1. Cu₂MgIn₂S₅ (401) surface [C222₁, #20]: r2SCAN+rVV10 surface energy 0.72 J/m2
2. Rb2Sn(SeO4)2 [R-3m]: r2SCAN meta-GGA volume 16.1 Å³/atom